amorphous Al2O3 with a surface fluorine density of 7.2 nm⁻², F atom (bonded to Al of the surface) of intact adsorbed ClF3, θ = 0.90 nm⁻² by HSE06 ΔSCF on r²SCAN+rVV10 geometries (remark: its lab check passed, but had no case like this; one small patch, and a learned potential made the glass; the surface is metastable, as it has a lower form; partly dissociated, with a bond stretched by over 18%; a bond of the surface opens) -> binding energy E_b of the fluorine 1s level with respect to the vacuum level of the surface without adsorbates (calibrated to one measured line) 691.88 eV